Calculated properties

formula	symmetry	case	theory	remark	result
AlH3(N(CH3)3)(a) → AlH2(N(CH3)3)(a) + H(a) on iridium(111)	-	-	rev-vdW-DF2	this method missed its lab check; it probably has a faster way to split	ETS − EIS, with the adsorbed reactant as initial state 0.11 eV; Ea,app (from the gas-phase reactant) -4.38 eV
clean (0001) facet of Ru	-	reaction [C2H5O]* + Ru(PhEt)(Et-chd) → [C2H5O]Ru(PhEt)* + Et-chd (Ru(PhEt)(Et-chd) = (1-ethyl-1,4-cyclohexadiene)(ethylbenzene)ruthenium) at a full inhibitor layer of ethanol (bound by EtOH → C2H5O* + ½ H2; 5.7 per nm²), less one molecule per cell,, lateral cell area: 1.57 nm²	r2SCAN+rVV10	not checked against measurements; from a constrained structure, not a true saddle; the true top may be higher	apparent barrier (transition state vs. separated reactants) 2.16 eV; barrier height measured from the adsorbed state 2.82 eV
gas-phase reaction InBr3(SMe2) → InBr3 + Me2S	-	-	a collision-limit estimate on r2SCAN-D4//PBE0-D3(BJ)	not checked against measurements	log10(k∞,max/s⁻¹) at 200 °C 6.4; log10(k∞,max/s⁻¹) at 300 °C 8.4; log10(k∞,max/s⁻¹) at 400 °C 9.9
HfZrO4	Pc	Co on Hf's site, net spin 4 μB at charge -1 and 3 μB at charge -2	HISS	the host also self-traps holes; such values missed their lab check	vertical emission energy for recombination of a valence band hole with the defect in charge state -2 1.12 eV; optical ionization energy (vertical) for hole detrapping from charge -1 3.47 eV
gas-phase fragmentation of the PO2Br⁻ anion to POBr⁻ and atomic oxygen	-	-	ωB97M-V//ωB97X-D3(BJ)	not checked against measurements	fragmentation energy at 0 K 5.59 eV
MgO	Fm-3m	B_Mg defect, charge 0, spin 1/2, about C3v symmetry, nucleus: O with 6 Mg at 2.04 to 2.13 Å, 4.18 Å from the atom with the most spin, mean of 6 alike	PBEsol on HSE06 geometries	-	isotropic hyperfine interaction with the oxygen-17 nucleus -12.5 MHz; anisotropic part b of the ¹⁷O hyperfine interaction (A∥ = a_iso + 2b) -0.31 MHz; ¹⁷O quadrupolar coupling constant CQ -0.25 MHz; atomic spin population (Voronoi partitioning) 0.004 electrons
monoclinic ZrO2	-	F_i-H_i, most stable configuration of each charge state	r²SCAN	the supercell may bias an open shell's anisotropy; not checked against measurements	sensitivity of the defect formation energy to biaxial tensile strain in the (001) plane, charge state +1, electron chemical potential at the VBM -34 meV/%; dE_f/dε (uniaxial stress ∥ [100], tensile ε > 0, q = +1, EF = E_VBM) 45 meV/%
uncovered (111) face of rhodium	-	O atom (bonded to C, and to Rh of the surface) of intact adsorbed CF3COOH, 1.01 nm⁻² coverage	PBEsol ΔSCF on r2SCAN+rVV10 geometries	its lab check passed, but had no case like this	O 1s core-electron binding energy (CEBE) from EF on a scale anchored to one measured line 530.41 eV
acac adsorbed on Sc/Si-terminated ScSi(010) (axes c < a < b)	-	acac: acetylacetonate	rev-vdW-DF2	the program warned about an electronic state	Bader net charge Q_ads -1.31 e; ΔWF on adsorption, 1.16 nm² per adsorbate 0.22 eV; highest harmonic vibrational frequency of the adsorbate 3030 cm-1
reaction MoCp(CO)2(NO)* → Mo(CO)2(NO)* + (Cp)* on Mo(110) precovered with 11.4 H per nm²	-	simulation cell of 1.75 nm² in the surface plane	harmonic transition-state theory on RPBE//rev-vdW-DF2	DFT didn't follow the whole path; may be too fast, as any rise to the separated fragments isn't counted	log10 of the reactive sticking coefficient at 300 °C, neglecting site blocking by the layer -23.4
the aqueous cleavage of the In-O bond of In(OH)2(H2O)-OSn(OH)3 (a cluster model of an oxide of In, Ga, Zn or Sn, such as IGZO or ITO) by oxalic acid	-	3 further explicit waters, etchant at 1 mol/L, a path on which the metal first binds the new group	r2SCAN-D4/SMD//B3LYP-D4	this method missed its lab check; includes the metal's uptake of water; the metal may hold too few waters; forms with a further bridge, which can be much lower, were left out	ΔGRC relative to isolated reactants (T = 25 °C) -18.3 kJ/mol; ΔG_TS1 relative to the sum of the isolated reactants (In–O bond making, T = 25 °C) 23.6 kJ/mol; free energy of intermediate 1 (bond not yet cleaved, new ligand other than water bound to the metal) at 25 °C with respect to the separated reactants -66.2 kJ/mol; ΔG(separated reactants → Int2) at 25 °C, with the bond still intact and a new ligand other than water on the metal -89.9 kJ/mol; relative Gibbs energy of TS3 (In-O scission, 25 °C, separated reactants = 0) -31.7 kJ/mol; Gibbs energy ΔG of the post-reactive complex relative to the reactants at infinite separation (25 °C) -38.9 kJ/mol
amorphous Si3N4 with surface densities of 4.3 NH2 and 4.3 NH per nm²	-	reaction NH2* + MeSO3H → O3SMe* + NH3 (MeSO3H = methanesulfonic acid), lateral cell area: 1.16 nm²	r2SCAN+rVV10	its edge-sharing tetrahedra may be unusually reactive; one patch of a glass that a learned potential made; the slab has a lower form	final-state (FS) bond length of the new Si–O bond 1.69 angstrom
cubic BN	-	C_N-V_B, charge -2, atom: C with 3 B at 1.55 Å, part of the defect	r²SCAN	-	QTAIM atomic charge of C in the ground state -1.61 e
β-Ga2O3	-	C_O-N_O, charge 0, spin 1/2, on the O site with 3 Ga at a mean 1.87 Å and the O site with 3 Ga at a mean 1.87 Å, about Cs symmetry, nucleus: O with 3 Ga at 1.84 to 1.96 Å, 3.11 Å from the atom with the most spin, mean of 2 alike	PBEsol on HSE06 geometries	this charge is never the stable one	isotropic hyperfine interaction with the oxygen-17 nucleus -14.8 MHz; anisotropic part b of the ¹⁷O hyperfine interaction (A∥ = a_iso + 2b) -5.50 MHz; ¹⁷O quadrupolar coupling constant CQ 6.82 MHz; atomic spin population (Voronoi partitioning) 0.034 electrons
amorphous In-Ga-Zn oxide (In:Ga:Zn = 3:1:1)	-	In atom (bonded to 5 O and 1 H; to 5 O without the defect; 1.99 Å from the defect) at an O vacancy holding two H (charge +2; as one H on metal and a hydroxyl; the missing O was bonded to 3 In; nearest metals In at 1.8 Å, In at 2.5 Å, In at 2.7 Å, Zn at 3.3 Å and In at 3.5 Å)	r²SCAN	such values missed their lab check, which had only other elements; a learned potential made the glass	¹¹⁵In quadrupolar coupling constant C_Q 202 MHz; asymmetry parameter of the nuclear quadrupole interaction 0.45
cleavage of hydrogen from surface-bound CHOH, with HCO and H both staying adsorbed, on RuAl(100) terminated by aluminum	-	-	r2SCAN+rVV10//rev-vdW-DF2	the same calculation in rev-vdW-DF2 missed its lab check	ETS − EIS, with the adsorbed reactant as initial state 0.68 eV
fivefold-coordinated site on the α-AlF3 (01-12) surface	-	reaction Al(HCOO)* + 2 F* → Al vacancy + AlF2(HCOO)(g) at a top Al atom (originally bonded to 5 F), lateral cell area of 1.92 nm²	rev-vdW-DF2//r2SCAN+rVV10	not checked against measurements	desorption energy (E_des) of the etch product 5.47 eV
YNiSn	Pnma	at the r2SCAN equilibrium geometry, lattice constants ordered b < a < c	r2SCAN + Boltzmann transport with a constant mean free path	not checked against measurements	transverse orbital magnetoresistance ratio averaged over three axes for field times mean free path of 100 T nm 2.3 %; transverse orbital magnetoresistance ratio averaged over three axes for field times mean free path of 1000 T nm 47 %; longitudinal orbital MR ratio [ρ(B) − ρ(0)]/ρ(0) at Bℓ = 100 T nm, three-axis mean 1.3 %; longitudinal orbital MR ratio [ρ(B) − ρ(0)]/ρ(0) at Bℓ = 1000 T nm, three-axis mean 25 %
c-Si	-	Se_Si-V_Si, spin magnetic moments of 2 and 1 μB in charge states 0 and -1, respectively	HISS	the spin is unsure; such values missed their lab check	FWHM at 0 K of the luminescence from hole capture by a centre of charge -1 0.16 eV
Pmn21-HfO2 (polar orthorhombic) as a freestanding (011) slab 5 cation layers thick	-	indexed on a 3.4 × 5.1 × 3.8 Å cell, 1×2 cell, with 1 × (O²⁻ added on the positive face and O²⁻ taken off on the negative face) per 87 Å² cell	r2SCAN+rVV10	not checked against measurements; it may have no barrier to the lower form; only metastable; the k-mesh can miss a band edge	ionisation energy EI on the P+ side 6.65 eV; ionization energy (IE) at the face with negative polarization charge 7.19 eV; electron affinity (positive polarization face) 2.84 eV; electron affinity of the negative polar surface 3.38 eV; computed electronic band gap (counting any surface states) 3.81 eV
LaB2C2	P4/mbm	r2SCAN structure	r2SCAN with spin–orbit coupling + Boltzmann transport with a constant relaxation time	the same calculation in r2SCAN missed its lab check on Hall coefficients for a constant mean free path	weak-field ordinary Hall coefficient at 295 K with the magnetic field along the a axis -2.51 ×10⁻¹⁰ m³/C; 295 K low-field ordinary Hall coefficient (B along c, electrons negative, holes positive) -3.37 ×10⁻¹⁰ m³/C; 295 K ordinary Hall coeff. (low field, avg. over directions, − for electrons, + for holes) -2.79 ×10⁻¹⁰ m³/C
ligand redistribution SnCl4(g) + AlH3(g) → SnHCl3(g) + AlH2Cl(g)	-	-	PW6B95-D3(BJ)//ωB97X-D3(BJ)	not checked against measurements	reaction enthalpy ΔHr (298 K) -94.0 kJ/mol
c-BP	-	Y_B defect, chemical potentials referenced to the elemental phases	HSE	not converged with the cell's size; a hybrid suits this metal reservoir poorly; not checked against measurements	formation energy at the VBM for charge state +2 4.02 eV
SiCl4 adsorbed on bare GaP(110)	-	coverage 0.80 per nm², reacted: split into SiCl3 (on P) and Cl (on Ga), 1 Si-Cl bond opened	HSE06-D3//r2SCAN+rVV10	the same calculation in r2SCAN+rVV10 missed its lab check; other products may be lower	reactive chemisorption energy, gas-phase reference (negative = exothermic) -1.78 eV
amorphous In-Zn oxide (In:Zn = 1:1)	-	O atom (bonded to 2 In and 2 Zn; to 2 In and 1 Zn without the defect; 2.70 Å from the defect) at interstitial H (charge -1; as H on metal; nearest metals Zn at 1.8 Å, In at 1.9 Å, Zn at 2.0 Å, Zn at 3.0 Å and In at 3.1 Å)	r²SCAN	not checked against measurements; a learned potential made the glass; it may ionize in a larger cell; usually not the lowest form at this charge; without the cell's charged background, about 0.2 eV higher per unit of positive charge; with the core hole its sign may differ	initial-state chemical shift of the O 1s binding energy from its mean in the defect-free film -0.58 eV; ΔEB(O 1s, initial state) with respect to the same site in the defect-free cell -0.05 eV
the gas-phase reaction MoOCl2 → MoCl2 + O	-	-	a collision-limit estimate on r2SCAN-D4//PBE0-D3(BJ) with Lindemann falloff	not checked against measurements	log10 of the upper-bound rate coefficient in s⁻¹ (300 °C, 100 Pa N2 buffer gas) -45.3
low quartz (SiO2)	-	Sc_Si defect, charge 0, spin 1/2, about C1 symmetry, nucleus: Sc with 4 O at 1.89 to 2.11 Å, part of the defect, 2.11 Å from the atom with the most spin	DD-PBE0 on HSE06 geometries	transition-metal guests' couplings missed their lab check; HSE06, which gave the structure, may spread the hole too far	a_iso(⁴⁵Sc) -22.2 MHz; axial ⁴⁵Sc HFC parameter b (A∥ = A_iso + 2b) -0.36 MHz
amorphous In3GaZn2O8 capped with amorphous HfO2	-	mean line of the regular Ga atoms inside the amorphous In3GaZn2O8 in a stack	PBEsol ΔSCF on HSE06 geometries	one small model of the interface	EB(Ga 2p, solid, from a-In3GaZn2O8 VBM) − EB(Ga 2p, GaCl3 gas, from E_vac) -10.18 eV
an isolated pair of neutral Cl atoms	-	lowest electronic state found, relative to the separate atoms	scalar-relativistic Hartree-Fock	not checked against measurements	interaction potential at an internuclear distance of 0.15 Å 10267.9 eV; interaction potential at an internuclear distance of 0.2 Å 5899.9 eV; interaction potential at an internuclear distance of 0.25 Å 3734.2 eV; interaction potential at an internuclear distance of 0.3 Å 2573.6 eV; interaction potential at an internuclear distance of 0.35 Å 1831.6 eV; interaction potential at an internuclear distance of 0.4 Å 1298.0 eV
gaseous YI2(OH)	-	name: hydroxodiiodoyttrium	PBE0-D3(BJ)//ωB97X-D3(BJ)	not checked against measurements	VIE 9.04 eV; IE_ad (rearranged cation structure) 8.56 eV; electron affinity E(optimized neutral) − E(optimized anion) 1.31 eV
transition state of the gas-phase silylation Ti(N(CH3)2)2Cl2 + SiH4 → Ti(N(CH3)2)2(SiH3)Cl + HCl	-	via the spin-singlet route	ωB97X-D3(BJ)	-	r(H–Cl) for the bond being formed 1.41 angstrom; forming-bond H-Cl Mayer BO 0.61
an isolated pair of neutral Br and Sn atoms	-	lowest electronic state found, relative to the separate atoms	scalar-relativistic ωB97M-V	not checked against measurements	interaction potential at an internuclear distance of 0.3 Å 10416.0 eV; interaction potential at an internuclear distance of 0.35 Å 7076.1 eV; interaction potential at an internuclear distance of 0.4 Å 4998.4 eV; interaction potential at an internuclear distance of 0.45 Å 3518.5 eV; interaction potential at an internuclear distance of 0.5 Å 2545.9 eV; interaction potential at an internuclear distance of 0.6 Å 1444.0 eV